According to TM, a silicon-on-chromium substitution in Cr2AlC MAX phase (1/16 substitution) (remark: doubtful) has an average DOS within approximately ±0.4 eV of the Fermi level of 0.619 states/eV per atom, a spin polarization near EF of 14.78 %, a total magnetization of the cell of 8.388 Bohr magnetons and a maximum local spin moment of 1.565 Bohr magnetons.

At the AM05 level, a neutral tin-on-bismuth antisite in cubic Ba2SnBiO6 [Fm-3m, cubic] (40-atom simulation cell) shows an average DOS within approximately ±0.4 eV of the Fermi level of 0.091 states/eV per atom.